HSE06 predicts that C1 Cr1 Hf1 N1 in Imma has a calculated band gap of 0.0 eV. BEEF-vdW predicts that Fe4 Ru1 Ti5 in P4/mmm (uniaxially strained by +2.4% along [110], zero transverse strain) has a density of states within about 0.2 eV of the Fermi level of 0.352 states/eV per atom, an energy relative to the unstrained cell of 6.500 meV/atom and a uniaxial stress, positive in tension of 7.222 GPa. r2SCAN predicts that N1 Nb1 Ti1 in P4/nmm (cell parameters taken from NbCrN) has a mean distance to the nearest neighbour of 2.105 Å and a mean distance from the Ti site to its first shell of neighbours of 2.085 Å. r2SCAN predicts that ordered K₀.₄Na₀.₆Br in C2/m has a calculated smallest direct gap of 4.700 eV.